Calculated properties

pyridine adsorbed on fluorinated α-Al2O3(0001), with 5.1 terminal F and 5.1 bridging F per nm², molecular adsorption, coverage 0.73 nm⁻² | r2SCAN+rVV10 (remark: a bond of the surface opens) | shortest N_ads–Al_surf bond distance 1.92 angstrom | largest C-N bond length change upon adsorption 0.013 angstrom | largest adsorption-induced change in C-C bond length -0.010 angstrom